Calculations on As substituting for S (site 1 of 2) in Cs2Ni3S4 (space group P63/mmc) (1 in 16) with r2SCAN meta-GGA yield a total spin magnetic moment of the cell of 1 μ_B and a largest single-site spin moment (m_max) of 0.248 μ_B.

Calculations on Ag5BiTe6 (space group C2/m) with MACE-MPA-0 (machine-learned potential) yield a formation enthalpy of -0.07 eV atom⁻¹.

Calculations on Li_i^{0} in La2NiGeO6 (space group C2/m) (30-atom cell) with r2SCAN meta-GGA (remark: not the ground state) yield a total spin magnetic moment of the cell of 5 μ_B and a largest single-site spin moment (m_max) of 1.477 μ_B.

With r2SCAN meta-GGA, we obtain for a (010)-oriented surface of MgCd3S2Te2 (space group Cm) (8.7 Å film) an ionisation energy of 5.95 eV.